Calculated properties

Ru3Nb2Ge2 in R3m, valence-band holes | HSE06 with spin–orbit coupling | Seebeck coefficient (1e+18 cm⁻³ doping, 600 K): 617 uV/K | Seebeck coefficient (1e+19 cm⁻³ doping, 600 K): 445 uV/K | Seebeck coefficient (1e+20 cm⁻³ doping, 600 K): 254 uV/K | Seebeck coefficient (1e+21 cm⁻³ doping, 600 K): 98 uV/K
ZnMg2O3 in P-3m1, n-type carriers | HSE06 with spin–orbit coupling | Seebeck coefficient (1e+18 cm⁻³ doping, 600 K): -442 uV/K | Seebeck coefficient (1e+19 cm⁻³ doping, 600 K): -249 uV/K | Seebeck coefficient (1e+20 cm⁻³ doping, 600 K): -90 uV/K
Mo3Se4S2 in P3m1, n-type carriers | HSE06 with spin–orbit coupling | Seebeck coefficient (1e+18 cm⁻³ doping, 600 K): -538 uV/K | Seebeck coefficient (1e+19 cm⁻³ doping, 600 K): -340 uV/K | Seebeck coefficient (1e+20 cm⁻³ doping, 600 K): -144 uV/K | Seebeck coefficient (1e+21 cm⁻³ doping, 600 K): -22 uV/K
C3H3KO3 (potassium pyruvate) in P2_1/c, valence-band holes | HSE06 with spin–orbit coupling (remark: The holes are so heavy that they may hop rather than move in bands, which the calculation assumes) | Seebeck coefficient (1e+18 cm⁻³ doping, 600 K): 801 uV/K | Seebeck coefficient (1e+19 cm⁻³ doping, 600 K): 602 uV/K | Seebeck coefficient (1e+20 cm⁻³ doping, 600 K): 404 uV/K | Seebeck coefficient (1e+21 cm⁻³ doping, 600 K): 202 uV/K
monoclinic silver carbonate, n-type carriers | HSE06 with spin–orbit coupling | Seebeck coefficient (1e+18 cm⁻³ doping, 600 K): -562 uV/K | Seebeck coefficient (1e+19 cm⁻³ doping, 600 K): -365 uV/K | Seebeck coefficient (1e+20 cm⁻³ doping, 600 K): -178 uV/K | Seebeck coefficient (1e+21 cm⁻³ doping, 600 K): -52 uV/K
TlLu3C in Pm-3m, n-type carriers | HSE06 with spin–orbit coupling | Seebeck coefficient (1e+18 cm⁻³ doping, 600 K): -54 uV/K | Seebeck coefficient (1e+19 cm⁻³ doping, 600 K): -58 uV/K | Seebeck coefficient (1e+20 cm⁻³ doping, 600 K): -79 uV/K | Seebeck coefficient (1e+21 cm⁻³ doping, 600 K): -43 uV/K
Na2HPO4 (disodium hydrogen phosphate) in P2_1/c, n-type carriers | HSE06 with spin–orbit coupling | Seebeck coefficient (1e+18 cm⁻³ doping, 600 K): -495 uV/K | Seebeck coefficient (1e+19 cm⁻³ doping, 600 K): -299 uV/K | Seebeck coefficient (1e+20 cm⁻³ doping, 600 K): -125 uV/K
PbK4F6 in R-3c, valence-band holes | r2SCAN with spin–orbit coupling (remark: The holes are so heavy that they may hop rather than move in bands, which the calculation assumes) | Seebeck coefficient (1e+18 cm⁻³ doping, 600 K): 797 uV/K | Seebeck coefficient (1e+19 cm⁻³ doping, 600 K): 599 uV/K | Seebeck coefficient (1e+20 cm⁻³ doping, 600 K): 400 uV/K | Seebeck coefficient (1e+21 cm⁻³ doping, 600 K): 200 uV/K